Calculated properties

crystal & case & functional & remark & result \\
\hline
indium gallium oxide (amorphous, 1 In per 5 Ga) & Ga atom (bonded to 5 O; to 6 O without the defect; 2.17 Å from the defect) at an O vacancy (charge +2; the missing O was bonded to 3 Ga; nearest metals Ga at 1.7 Å, Ga at 2.1 Å, Ga at 2.2 Å, Ga at 2.5 Å and Ga at 3.3 Å) & r²SCAN & not checked against measurements; a learned potential made the glass; without the cell's charged background, about 0.2 eV higher per unit of positive charge; with the core hole its sign may differ & Ga 1s BE shift (initial state only) vs. mean Ga BE of the defect-free film -0.44 eV; Ga 1s BE shift (initial state only, same atom, defective minus pristine) -0.04 eV \\
gaseous Nb(SiMe3)Cl4 & name: tetrachloro(trimethylsilyl)niobium & binary-encounter-Bethe (BEB) theory on G0W0 levels//ωB97X-D3(BJ) & not checked against measurements & ionization rate constant K$_{iz}$ for Maxwellian electrons at T$_{e}$ = 2 eV 7.4e-16 m³/s; ionization rate constant K$_{iz}$ for Maxwellian electrons at T$_{e}$ = 3 eV 6.5e-15 m³/s; ionization rate constant K$_{iz}$ for Maxwellian electrons at T$_{e}$ = 5 eV 4.4e-14 m³/s; ionization rate constant K$_{iz}$ for Maxwellian electrons at T$_{e}$ = 10 eV 2.3e-13 m³/s \\
amorphous phase of In-Ga-Zn-O with 1:4:1 cation stoichiometry & O atom (bonded to 2 In, 1 Ga and 1 Zn; 3.45 Å from the defect) at an O vacancy (charge 0; the missing O was bonded to 2 Ga and 1 Zn; nearest metals Ga at 1.5 Å, Ga at 1.6 Å, Zn at 2.2 Å, Zn at 3.6 Å and Zn at 3.6 Å) & LAK on r2SCAN geometries & such values missed their lab check; a learned potential made the glass & ¹⁷O QCC (C_Q) 3.04 MHz \\
baddeleyite-type hafnium dioxide & C$_{O}$–Lu$_{Hf}$ pair, charge +3, on the O site with 3 Hf at 2.04 to 2.14 Å, atom: C with 2 O at 1.32 to 1.33 Å and 2 Hf at 2.39 to 2.65 Å, part of the defect & r2SCAN ΔSCF & such values missed their lab check & C 1s initial-state CLS vs. C_i (q = +4) -2.87 eV \\